Li4RhH4 in I4/m, (001) surface, 8.1 Å film
functional: SevenNet-0 (machine-learned potential)
surface energy: 0.45 J m⁻²

NiH in Fm-3m
functional: DFT (PBE)
formation enthalpy: -0.04 eV atom⁻¹
experimental value: formation enthalpy -4.4 kJ/mol, or -0.0228 eV/atom

Ti2Zr3Si3 in #193, tungsten replacing zirconium (WZr), 1 in every 12 substituted
functional: BLYP
remark: doubtful: it includes the strain energy of another functional's geometry
ΔE_sub: 1.48 eV

high quartz (SiO2)
functional: DFT (PBEsol)
formation enthalpy: -2.87 eV atom⁻¹
experimental value: SiO2 (low quartz (α-quartz), P3121): formation enthalpy -910.9 kJ/mol, or -3.147 eV/atom (298 K)